Q: What does r²SCAN give for FeCo4Ga in C2/m, #12?
A: The net spin moment is 1.65 μB per atom.

Task: estimate the optB86b-vdW result for Ca3SnSe4 in R-3m, #166.
Answer: net spin moment 0.00 μB per atom

Q: What does r2SCAN+rVV10 give for NaLa(SO4)2 in P-1, #2?
A: The net spin moment is 0.00 μB per atom.

Task: estimate the r²SCAN result for LiMn3O6 in C2/m, #12.
Answer: net spin moment 0.00 μB per atom

Task: estimate the r2SCAN+rVV10 result for AsS2 in C2/m, #12.
Answer: net spin moment 0.00 μB per atom

Q: What does r²SCAN give for TiMnZnGa in Pmmm?
A: The net spin moment is 0.00 μB per atom.

Q: What does r²SCAN give for Mg2CdWO6 in R3?
A: The net spin moment is 0.00 μB per atom.

Q: What does r²SCAN give for CsCl-type AgF?
A: The net spin moment is 0.00 μB per atom.